{"compound": "gaseous PtBr4", "system": "name: platinum tetrabromide", "method": "ωB97M-V//ωB97X-D3(BJ)", "remark": "the singlet is spin-contaminated, so the true gap is probably about twice this; a ground state's spin is unsure", "electronic energy of the singlet relative to the triplet [eV]": 0.06}
{"compound": "the aqueous half-reaction [MoOF3(OH)(H2O)] + e⁻ ⇌ [MoOF3(OH)(H2O)]⁻", "method": "PBE0-D3(BJ)/SMD//B3LYP-D4 with 12 explicit outer waters", "remark": "the method's mean absolute error on like measurements is 0.19 V; a species often fell apart among outer waters", "standard reduction potential vs SHE [V]": 0.73}
{"compound": "amorphous SiO2 with 4.1 OH per 100 Å² of surface", "system": "HfI4 adsorbed on a full inhibitor layer of (dimethylamino)trimethylsilane (bound by SiMe3(NMe2) + H* → SiC3H9* + C2H7N; 2.8 per nm²), less one molecule per cell,, 1.45 nm² periodic slab model", "method": "r²SCAN+rVV10", "remark": "not checked against measurements; one patch of a glass that a learned potential made; the slab has a lower form", "molecular adsorption energy (negative if bound) [eV]": -0.70}
{"compound": "gaseous Zr(MeCp)(OMe)", "system": "name: methoxo(methylcyclopentadienyl)zirconium", "method": "ωB97M-V//ωB97X-D3(BJ)", "remark": "the singlet is spin-contaminated, so the true gap is probably about twice this", "electronic energy of the singlet relative to the triplet [eV]": 0.08}